First-principles data

With r2SCAN+rVV10, we obtain for Ba4IrPd in C2/c a worst-axis resistivity scaling figure of merit ρ_0 × λ of 94.6 ×10⁻¹⁶ Ω m². With r2SCAN+rVV10, we obtain for Y4RhBr5 in C2/m a worst-axis resistivity scaling figure of merit ρ_0 × λ of 895 ×10⁻¹⁶ Ω m² and a degree of spin polarization of the current of 32 %. Calculations on Sr3GaAl in Pmmn with r2SCAN yield a worst-axis resistivity scaling figure of merit ρ_0 × λ of 107 ×10⁻¹⁶ Ω m². Calculations on ZrTi2Cu in Immm with r2SCAN yield a worst-axis resistivity scaling figure of merit ρ_0 × λ of 15.4 ×10⁻¹⁶ Ω m² and a degree of spin polarization of the current of 1 %. Calculations on La6SiP4 in Cmcm with r2SCAN+rVV10 yield a worst-axis resistivity scaling figure of merit ρ_0 × λ of 980 ×10⁻¹⁶ Ω m². With r2SCAN, we obtain for BaLa5 in P4/mmm a worst-axis resistivity scaling figure of merit ρ_0 × λ of 124 ×10⁻¹⁶ Ω m². With r2SCAN+rVV10, we obtain for Ba4PtN in C2/m a worst-axis resistivity scaling figure of merit ρ_0 × λ of 285 ×10⁻¹⁶ Ω m². With r2SCAN, we obtain for SrLaCu in Pmma a worst-axis resistivity scaling figure of merit ρ_0 × λ of 68.1 ×10⁻¹⁶ Ω m². Calculations on Ti2Pd3Al in P2/m with r2SCAN yield a worst-axis resistivity scaling figure of merit ρ_0 × λ of 36.2 ×10⁻¹⁶ Ω m² and a degree of spin polarization of the current of -17 %. Calculations on Ti3Te4 in C2/m with r2SCAN yield a worst-axis resistivity scaling figure of merit ρ_0 × λ of 125 ×10⁻¹⁶ Ω m² and a degree of spin polarization of the current of 86 %. With r2SCAN+rVV10, we obtain for La4CoC in P2/m a worst-axis resistivity scaling figure of merit ρ_0 × λ of 91.0 ×10⁻¹⁶ Ω m². Calculations on NiRhPd6 in P4/mmm with r2SCAN yield a worst-axis resistivity scaling figure of merit ρ_0 × λ of 13.2 ×10⁻¹⁶ Ω m² and a degree of spin polarization of the current of 25 %.